{"formula": "the gas-phase dissociative electron attachment e⁻ + FeCpMe(CO)2 → FeCpMe(CO)⁻ + CO", "xc": "B2GP-PLYP-D3(BJ)//ωB97X-D3(BJ)", "remark": "not checked against measurements; the double hybrid and the other functionals disagree; spin-contaminated", "thermochemical threshold energy at 0 K [eV]": 1.55}
{"formula": "SiO2/Si0.75Ge0.25(001) stack with the Si0.75Ge0.25 coherently strained to silicon", "case": "Si atom (bonded to 3 O at 1.63 to 1.65 Å and 1 Si at 2.47 Å; 1.4 Å from the defect's centre; 5.9 Å into the amorphous SiO2 from the other interface) at an O vacancy (charge 0; 5.6 Å into the amorphous SiO2 from the interface) in a stack", "xc": "PBEsol ΔSCF on HSE06 geometries", "remark": "atoms' shifts narrowly missed their lab check; one small model of the interface; the alloy is an ordered stand-in; the frozen core made Si's shifts 12% too large in test molecules", "core-level Si 2p binding-energy shift (relative to the same atom without the defect) [eV]": -0.54, "initial-state part of the Si 2p shift (relative to the same atom without the defect) [eV]": -0.04, "final-state (screening) part of the Si 2p shift (relative to the same atom without the defect) [eV]": -0.50}
{"formula": "reaction Al(acac)(CH3)* → Al(acac)* + CH3* on Al/Cu-terminated θ-CuAl2(101)", "case": "acac: acetylacetonate", "xc": "r2SCAN+rVV10//rev-vdW-DF2", "remark": "the same calculation in rev-vdW-DF2 missed its lab check", "activation barrier from the adsorbed reactant [eV]": 0.86}
{"formula": "surface step Ti(CH3)Cl3* + SiCl3* → Ti(CH3)Cl2* + SiCl4* at the (131) surface of C54-phase TiSi2 with mixed Si/Ti termination (axes a < b < c)", "xc": "optB88-vdW//rev-vdW-DF2", "remark": "the same calculation in rev-vdW-DF2 missed its lab check; the saddle has no imaginary mode on a rigid slab", "activation barrier from the separately adsorbed reactants [eV]": 1.55}
{"formula": "breaking of the Si–H bond in SiH(OH)2-H by aqueous OH⁻", "case": "3 additional explicit water molecules, 1 M etchant, associative mechanism", "xc": "ωB97M-V/SMD//B3LYP-D4", "remark": "this method missed its lab check", "Gibbs energy of the product complex relative to the separated reactants (25 °C) [kJ/mol]": -101.4}
{"formula": "the reaction CC(O)O* → CO2* + C* on Pt(111)", "xc": "optB88-vdW//rev-vdW-DF2", "remark": "not checked against measurements", "reaction energy (each species adsorbed separately) [eV]": -0.70}
{"formula": "gas-phase GaH2(hmds) → GaH2 + hmds", "case": "hmds: bis(trimethylsilyl)amido", "xc": "PBE0-D3(BJ)//ωB97X-D3(BJ)", "remark": "not checked against measurements", "bond dissociation energy at 0 K [eV]": 3.97}
{"formula": "amorphous indium gallium zinc oxide with an atomic ratio of In:Ga:Zn = 5:1:6", "case": "Ga atom (with a share of the trapped electrons; neighbours O at 1.86, 1.92 and 2.08 Å; nearest metal Zn at 2.40 Å; 2.67 Å from the defect) at an O vacancy holding one H (charge -1; as H on metal; the missing O was bonded to 3 In and 1 Ga; nearest metals In at 2.2 Å, In at 2.6 Å, Ga at 2.7 Å, In at 2.8 Å and In at 3.3 Å)", "xc": "r²SCAN", "remark": "a learned potential made the glass; it may ionize in a larger cell; metals trap two of the electrons, and in HSE06 such forms are almost never as stable as charge +1", "gain of s electrons in the atom's sphere (relative to the same atom without the defect)": 0.13}
{"formula": "fluorinated rutile GeO2(110), with 5.6 terminal F and 5.6 bridging F per nm²", "case": "recoil ejection of GeF from the surface, collective outward-normal kick to GeF including bridging ligands, 4 Ge-O, 1 Ge-F and 1 F-Ge surface bonds, Ge 1.96 Å below the highest atom, 1.07 nm² cell, 0 K", "xc": "r²SCAN", "remark": "not checked against measurements", "frozen-atom removal energy (to take neutral GeF far away with every atom frozen) [eV]": 13.25}
{"formula": "amorphous Ga-Zn-O with Ga:Zn = 1:2", "case": "O atom (bonded to 2 Ga and 1 Zn at 1.84 to 1.93 Å), sample 6, generated by quenching, no defect introduced", "xc": "r2SCAN with semicore states", "remark": "such values missed their lab check; a learned potential made the glass", "quadrupole coupling C_Q of ¹⁷O [MHz]": 5.78}
{"formula": "bare amorphous Al2O3", "case": "Cl atom (bonded to Ti, and to Al of the surface; one of 2 alike) of intact adsorbed TiCl4, coverage 0.90 per nm²", "xc": "HSE06 ΔSCF on r2SCAN+rVV10 geometries", "remark": "not checked against measurements; one small patch, and a learned potential made the glass; at best metastable, as a reacted form is lower", "core-level Cl 2p3/2 binding-energy shift (relative to Cl bonded to Ti in gaseous TiCl4) [eV]": -0.68}
{"formula": "bixbyite In2O3", "sg": "Ia-3", "case": "Se on O's site, net spin 1 μB at charge +1 and 0 μB at charge 0", "xc": "HISS + one-dimensional multiphonon theory with HSE06 coupling", "remark": "one charge is never the lowest (negative U); the host also self-traps holes; from an extrapolated curve; depends on where the coupling is taken; such values missed their lab check badly, and real capture can be far faster", "direct multiphonon capture cross-section at 300 K (hole capture at charge 0) [cm²]": 1.4e-17}